* NiWTi2 [P4/mmm]: r2SCAN+rVV10 E_form -0.19 eV/atom
* Ge4RuP4 [P1]: r2SCAN E_form -0.26 eV/atom
* Mo2W4HfTa [P-4m2]: r2SCAN+D3(BJ) E_form -0.05 eV/atom
* Sn3Mg4GeP8 [P1]: LDA (remark: doubtful: it includes the strain energy of another functional's geometry) E_form -0.26 eV/atom
* Sr5Se2S2Te [Cm]: BEEF-vdW E_form -2.10 eV/atom
* CuAuNi2 [Cmmm]: LAK (remark: doubtful: it includes the strain energy of another functional's geometry) E_form 0.16 eV/atom
* In5AlP6 [P-31m]: SCAN (remark: doubtful: it includes the strain energy of another functional's geometry) E_form -0.04 eV/atom
* WNi3B4 [Cm]: r2SCAN E_form -0.18 eV/atom
* GaInPd2Ti2 [P-6m2]: PBEsol E_form -0.56 eV/atom
* Ti2P [P-62m]: HSE06 (remark: doubtful: it includes the strain energy of another functional's geometry) E_form -1.20 eV/atom
* InPtZr6 [Pm-3]: LDA E_form -0.46 eV/atom
* Sn2Ag3Pd3 [P-6m2]: HSE06 E_form -0.33 eV/atom
* InHfTe2 [R-3m]: r2SCAN E_form -0.61 eV/atom
* AuK2H5 [I4mm]: PET-OMat-S (machine-learned potential) E_form -0.18 eV/atom
* PdV2 [Fmmm]: WC (remark: doubtful: it includes the strain energy of another functional's geometry) E_form -0.16 eV/atom
* SrCaTi2SnO8 [Cm]: PBEsol E_form -2.85 eV/atom